Crystal & Space group & Method & Remark & Result \\
\hline
Ag$_2$GaBSe$_4$ & I$\bar{4}$ & r2SCAN + SOC & - & undoped carriers of each sign (900 K) 1.6e+16 per cm³ \\
GeAsTe3 & P-31m & HSE06 + SOC & - & undoped carriers of each sign (300 K) 2.4e+14 per cm³; undoped carriers of each sign (600 K) 1.4e+17 per cm³; undoped carriers of each sign (900 K) 1.9e+18 per cm³ \\
copper indium selenophosphate (CuInP$_2$Se$_6$) & P$\bar{3}$1c & r2SCAN + SOC & The undoped crystal's own electrons and holes change the coefficient by 10 μV/K or more up to 10¹⁹ per cm³ at 600 K and up to 10²⁰ at 900 K, and the second set's often at heavier doping and lower temperature too. Those values, of which some even have their sign reversed, hang on the gap, and on giving electrons and holes the same relaxation time. r2SCAN usually makes a gap too narrow. HSE06 gives these bands a gap of 1.22 eV & undoped carriers of each sign (300 K) 8.4e+14 per cm³; undoped carriers of each sign (600 K) 5.1e+17 per cm³; undoped carriers of each sign (900 K) 5.9e+18 per cm³ \\
Cs2UO2Br4 & P21/c & r2SCAN + SOC & The holes are so heavy that they may hop rather than move in bands, which the calculation assumes & undoped carriers of each sign (900 K) 1.7e+16 per cm³ \\
Zr2SeS3 & Pmn21 & r2SCAN + SOC & The undoped crystal's own electrons and holes change the coefficient by 10 μV/K or more up to 10¹⁸ per cm³ at 900 K, and the second set's often at heavier doping and lower temperature too. Those values hang on the gap, and on giving electrons and holes the same relaxation time. r2SCAN usually makes a gap too narrow. HSE06 gives these bands a gap of 1.45 eV & undoped carriers of each sign (600 K) 7.6e+15 per cm³; undoped carriers of each sign (900 K) 4.6e+17 per cm³ \\
NaHg$_2$O$_2$I & P6$_2$22 & r2SCAN + SOC & - & undoped carriers of each sign (900 K) 4.2e+15 per cm³ \\
CdInSbS & R3m & HSE06 + SOC & - & undoped carriers of each sign (300 K) 6.2e+17 per cm³; undoped carriers of each sign (600 K) 3.3e+18 per cm³; undoped carriers of each sign (900 K) 8.4e+18 per cm³ \\
Ba$_2$CdAs$_2$ & Cmc2$_1$ & HSE06 + SOC & - & undoped carriers of each sign (600 K) 7.1e+14 per cm³; undoped carriers of each sign (900 K) 4.6e+16 per cm³ \\